{"compound": "dissociation of adsorbed Ta(CH3)2 into adsorbed Ta(CH3) and CH3 on the Si-terminated TaSi2(10-12) surface", "method": "harmonic transition-state theory on RPBE//rev-vdW-DF2", "log10 of the forward rate constant in s⁻¹ (200 °C)": 11.0, "log10 of the forward rate constant in s⁻¹ (300 °C)": 11.3, "log10 of the forward rate constant in s⁻¹ (400 °C)": 11.5, "log10 of the backward rate constant in s⁻¹ (300 °C, per site at unit coverages)": 6.4}
{"compound": "amorphous In-Ga-Zn oxide (In:Ga:Zn = 1:1:2)", "system": "In atom (bonded to 5 O; to 6 O without the defect; 2.45 Å from the defect) at an O vacancy (charge +2; the missing O was bonded to 1 In, 1 Ga and 2 Zn; nearest metals Zn at 2.4 Å, In at 2.5 Å, Zn at 2.7 Å, Zn at 2.9 Å and Ga at 3.0 Å)", "method": "DFT-r2SCAN", "remark": "not checked against measurements; a learned potential made the glass; includes a lasting rearrangement of the glass; without the cell's charged background, about 0.2 eV higher per unit of positive charge; with the core hole its sign may differ", "initial-state In 1s binding-energy shift (relative to its element's mean in the defect-free film) [eV]": -0.05, "initial-state In 1s binding-energy shift (relative to the same atom without the defect) [eV]": 0.33}
{"compound": "amorphous In-Ga-Zn oxide (In:Ga:Zn = 2:1:2)", "system": "Ga atom (with a share of the trapped electrons; neighbours O at 1.86, 1.90 and 1.92 Å; nearest metal In at 2.59 Å; 2.45 Å from the defect) at interstitial H (charge -1; as a hydroxyl; nearest metals Zn at 2.3 Å, Ga at 2.5 Å, Ga at 2.5 Å, Zn at 2.6 Å and Zn at 2.8 Å)", "method": "HSE06 ΔSCF on r2SCAN geometries", "remark": "not checked against measurements; a learned potential made the glass; metals trap two of the electrons, and in HSE06 such forms are almost never as stable as charge +1; without the cell's charged background, about 0.2 eV higher per unit of positive charge", "core-level Ga 2p binding-energy shift (relative to its element's mean in the defect-free film) [eV]": -0.25}
{"compound": "amorphous indium gallium zinc oxide with an atomic ratio of In:Ga:Zn = 3:1:1", "system": "Ga atom (bonded to 4 O; 3.24 Å from the defect) at interstitial H (charge +1; as a hydroxyl; nearest metals In at 2.6 Å, In at 2.6 Å, In at 3.0 Å, Ga at 3.2 Å and In at 3.8 Å)", "method": "HSE06 on r2SCAN geometries", "remark": "such values missed their lab check; a learned potential made the glass", "quadrupole coupling C_Q of ⁷¹Ga [MHz]": 12.3}
{"compound": "monoclinic hafnium(IV) oxide", "system": "Nb_Hf-N_i complex, charge +4, C1 symmetry, local vibrational mode: the 2nd highest of 2", "method": "DFT-r2SCAN", "remark": "may lie within the host's longitudinal optical band", "share of the mode's kinetic energy (on the defect's N)": 0.49, "share of the mode's kinetic energy (on an O 1.40 Å from the defect's N)": 0.18, "share of the mode's kinetic energy (on a nearby O)": 0.07, "share of the mode's kinetic energy (on an O 1.44 Å from the defect's N)": 0.05, "share of the mode's kinetic energy (on an O 1.43 Å from the defect's N)": 0.03}
{"compound": "the gas-phase reaction SnMe3(SiCl3) → SnMe3 + SiCl3", "method": "ωB97M-V//PBE0-D3(BJ)", "bond dissociation enthalpy at 298 K [kJ/mol]": 293.9, "Gibbs energy of reaction at 298 K and 1 bar [kJ/mol]": 241, "Gibbs energy of reaction at 500 K and 1 bar [kJ/mol]": 202, "Gibbs energy of reaction at 700 K and 1 bar [kJ/mol]": 164}
{"compound": "amorphous Si2N2O", "system": "one H2 molecule, at one cell's bottleneck, in a ring of 5 Si, 3 N and 2 O atoms, centred 1.5 Å from the nearest atom of the undisturbed glass, closest contact H to O 1.89 Å", "method": "transition-state theory on r2SCAN+rVV10", "remark": "not checked against measurements; a learned potential made the glass; uncertain by an order of magnitude or more; a real film may be far more permeable", "log10 of the permeability in mol/(m s Pa) (that cell's, dilute gas, 25 °C)": -48.6, "log10 of the permeability in mol/(m s Pa) (that cell's, dilute gas, 200 °C)": -35.6, "log10 of the permeability in mol/(m s Pa) (that cell's, dilute gas, 400 °C)": -29.0, "log10 of the permeability in mol/(m s Pa) (that cell's, dilute gas, 900 °C)": -22.3}
{"compound": "cleavage of the Si-O bond in the hydrogen silsesquioxane model cluster SiH(OSiH3)2-OSiH3 by aqueous HF", "system": "microsolvated by 3 extra waters, 1 mol/L etchant, associative route", "method": "r2SCAN-D4/SMD//B3LYP-D4", "remark": "this method missed its lab check", "Gibbs energy of the reactant complex relative to the separated reactants (25 °C) [kJ/mol]": 35.6, "Gibbs energy of the first transition state relative to the separated reactants (Si-F forms and H transfer, 25 °C) [kJ/mol]": 53.8, "Gibbs energy of the first intermediate relative to the separated reactants (adduct, 25 °C) [kJ/mol]": 43.4, "Gibbs energy of the second intermediate relative to the separated reactants (adduct, 25 °C) [kJ/mol]": 44.9, "Gibbs energy of the third transition state relative to the separated reactants (Si-O breaks, 25 °C) [kJ/mol]": 48.1, "Gibbs energy of the product complex relative to the separated reactants (25 °C) [kJ/mol]": 26.8}
{"compound": "O interstitial in low-density amorphous InGaZnO4 (5.53 g/cm³)", "system": "site hosting a peroxo group at defect charge 0, one O neighboring Ga at 1.99 Å and Zn at 2.10 and 2.43 Å, its partner Zn at 1.98 and 2.01 Å, Fermi level at the bottom of the conduction band, with respect to 1/2 O2", "method": "DD-PBE0", "remark": "a learned potential made the glass; not checked against measurements, and a related check on crystals missed; one site in one model", "formation energy (charge 0) [eV]": 0.31, "formation energy (charge -2) [eV]": -2.65}
{"compound": "rhombohedral diantimony tritelluride", "space_group": "R-3m", "system": "Ge_Sb center, chemical potentials referenced to the elemental phases", "method": "rev-vdW-DF2 with HSE06 band edges", "remark": "an unsure finite-size correction; not checked against measurements", "formation energy with Fermi level in mid gap [eV]": -0.18, "most stable charge with Fermi level in mid gap [e]": -1}
{"compound": "gaseous Zr(SH)3", "system": "name: tris(sulfanyl)zirconium", "method": "ωB97M-V without VV10//ωB97X-D3(BJ)", "dipole moment [D]": 0.96}
{"compound": "second transition state in the aqueous oxidation of the Si-Si bond of Si(SiH3)F2-SiH3 (a cluster model of silicon) by peracetic acid", "system": "3 further explicit waters, etchant at 1 mol/L, multistep oxidation; at this point: Si-O forms, Si-Si breaks and O-O breaks", "method": "B3LYP-D4/C-PCM", "Si-Si distance (bond to the leaving group) [Å]": 2.441, "magnitude of the imaginary frequency [cm-1]": 467}